Computed values

Formula & Space group & Theory & Result \\
\hline
RaY2Si2O7F2 & P-1 & r2SCAN & volume 13.7 A^3/atom \\
tetragonal La$_2$Ni$_4$Ga$_3$Ge & P$\bar{4}$m2 & r2SCAN & formation enthalpy -0.59 eV per atom \\
monoclinic Sr$_6$AlMo$_3$O$_{14}$ & C2 & r²SCAN+U & electron effective mass 1.50 m_0 \\
CaAgAs & P-62m & r2SCAN & Ag 4d orbital occupancy per atom 9.9; occupied Ag 4d band center relative to the Fermi level -5.24 eV; As 4s orbital occupancy per atom 1.8; occupied As 4s band center relative to the Fermi level -11.30 eV; As 4p orbital occupancy per atom 4.7; occupied As 4p band center relative to the Fermi level -2.96 eV \\
rhombohedral SrPb$_2$Br$_6$ & R$\bar{3}$m & r²SCAN+rVV10 & density-of-states mass of conduction electrons 0.68 m_0; N$_C$ (300 K) 1.4e+19 cm^-3; ΔE to next CB 0.12 eV; hole effective mass m$_p$* 2.0 m_0; density-of-states mass m$_d$* for holes 3.4 m_0; effective density of states in the valence band at 300 K 1.6e+20 cm^-3 \\
hexagonal Sc$_2$SeS & P6$_3$/mmc & r2SCAN & C$_{11}$ 155 GPa; C$_{12}$ 65.7 GPa; C$_{13}$ 68.2 GPa; C$_{33}$ 177 GPa; C$_{44}$ 82.5 GPa \\
hexagonal BaMo$_6$Te$_3$S$_3$ & P$\bar{6}$ & r²SCAN+rVV10 & d$_{NN}$(Mo–S) 2.46 Å; d$_{NN}$(Mo–Te) 2.86 Å; d$_{NN}$(Ba–S) 3.18 Å \\
orthorhombic perovskite BaHfS$_3$ & - & r2SCAN & VB1–VB2 splitting 0.00 eV \\
cubic ScNi & Pm$\bar{3}$m & r2SCAN & imaginary part of the interband dielectric function at 3 eV 12; imaginary part of the interband dielectric function at 5 eV 11 \\
monoclinic Sr$_2$NiRhO$_6$ & P2$_1$/c & r²SCAN+U & modulus of rigidity (G) 58.5 GPa; Young's modulus E 155 GPa; Poisson's ratio (μ) 0.32; mass per unit volume 5.98 g/cm³; inverse volume compressibility 146 GPa; elastic anisotropy index Aᵁ 0.25 \\
Y5Al2Se2 & Cmce & r2SCAN & on-site magnetic moment m_Al -0.03 Bohr magnetons \\
rhombohedral Hf$_3$Zr$_3$TaN$_8$ & R$\bar{3}$m & r2SCAN & spectral width of the indefinite-permittivity range 0.00 eV; mean interband ε″ (800–2500 nm) 20 \\
TiVMn & Imma & r²SCAN + spin-orbit coupling & spin magnetization μ₀M 0.07 T \\
monoclinic C$_8$H$_7$ClO$_2$Ru & P2$_1$/c & r²SCAN+rVV10 & mean Bader charge on ruthenium atoms 0.93 e; mean Bader charge on hydrogen atoms 0.10 e; mean Bader charge on carbon atoms 0.17 e; mean Bader charge on oxygen atoms -1.20 e; mean Bader charge on chlorine atoms -0.59 e \\
monoclinic K$_2$Hg$_3$Br$_8$ & C2/m & r²SCAN+rVV10 & effective electron mass at 23° to the [101] direction 0.41 m_0; electron m* (∥ b) 0.61 m_0; effective electron mass at 24° to the [10$\bar{1}$] direction 0.69 m_0 \\
rhombohedral MgCdSeS & R3m & r²SCAN+rVV10 & electron effective mass 0.19 m_0 \\